First-principles data

formula & symmetry & system & method & remark & result & measured \\
\hline
LiMg2NS & P4/mmm & - & HSE06 & - & calculated smallest direct gap 3.326 eV; median energy of the optical transitions 7.064 eV & - \\
AlNa₂H₅ & P4/mmm & - & HSE06 & - & energy of formation -0.17 eV per atom & - \\
YLaMg₄ & F4̄3m & - & PBEsol & without LO-TO splitting & top optical phonon 323 cm⁻¹ & - \\
tetragonal molybdenum(IV) oxide & - & - & LDA & - & net moment 0.39 μB per atom & - \\
SnNaH & P2₁/m & - & r2SCAN & - & energy of formation -0.16 eV per atom & - \\
AuCd-type PtNb & - & - & HSE12s & - & calculated band gap 0.00 eV & PtNb (phase not stated): band gap 0 eV (a metal, no gap) \\
HfMo₂O₈ (hafnium molybdate) & P3̄m1 & (0001) biaxial strain, ε = -2.4% & vdW-DF2 & - & lowest optical phonon at the zone centre (negative if imaginary) -40.26 cm⁻¹ & - \\
Mg₂YSbO₆ & R3 & keeping the YCd₂SbO₆ lattice & HISS & - & calculated band gap 5.45 eV & - \\